DFT results

Formula; Functional; Remark; Workfunction of the detached gate metal [eV]; Work of separation with slabs frozen at the interface geometry [J/m^2]
Pd3Ta on amorphous HfO2; r²SCAN; a learned potential made the glass; 4.49; 1.39
TaSi on amorphous Al2O3; r²SCAN; a learned potential made the glass; 4.33; 1.46